DFT results

When CH₂CHCH₂O on CO-precovered Rh(111) (5.7 CO/nm²) (1.57 nm² cell) is calculated with RPBE//rev-vdW-DF2 (remark: the same calculation in rev-vdW-DF2 missed its lab check on clean surfaces; the clean surface's cell may differ in width), the adsorption energy penalty vs. the clean surface (positive = weaker binding) is -0.03 eV. When H₂ on N(CH₃)₂-precovered Mo(110) (4.5 N(CH₃)₂/nm²) (1.12 nm² cell) is calculated with r²SCAN+rVV10//rev-vdW-DF2 (remark: the same calculation in rev-vdW-DF2 missed its lab check on clean surfaces; it may split as it lands; it binds differently on the clean surface), the adsorption energy penalty vs. the clean surface (positive = weaker binding) is 0.44 eV. When atomic H adsorbed on Ru(0001) precovered with 10.1 O per nm² (1.59 nm² cell) is calculated with rev-vdW-DF2 (remark: this method missed its lab check on clean surfaces; the clean surface's cell may differ in width), the adsorption energy penalty vs. the clean surface (positive = weaker binding) is 0.30 eV. When atomic H adsorbed on Al/Ni-terminated NiAl(110) precovered with 0.6 Ni(Cp) per nm² (1.64 nm² cell) is calculated with r²SCAN+rVV10//rev-vdW-DF2 (remark: the same calculation in rev-vdW-DF2 missed its lab check on clean surfaces; the clean surface's cell may differ in width), the adsorption energy penalty vs. the clean surface (positive = weaker binding) is -0.04 eV. We ran optB88-vdW//rev-vdW-DF2 on NH₃ adsorbed on the Ir(111) surface with 1.9 preadsorbed acetylacetonate ligands per nm² (1.61 nm² cell, acac: acetylacetonate) (remark: the same calculation in rev-vdW-DF2 missed its lab check on clean surfaces; the clean surface's cell may differ in width) and found that its adsorption energy penalty vs. the clean surface (positive = weaker binding) is -0.12 eV.